Calculated properties

| crystal | symmetry | functional | remark | me* [m₀] |
|---|---|---|---|---|
| In3GaTeSe3 | Pm | r2SCAN+D3(BJ) | doubtful | 0.27 |
| Mg2ZnBN3 | P63/mmc | DFT (LDA) | - | 0.23 |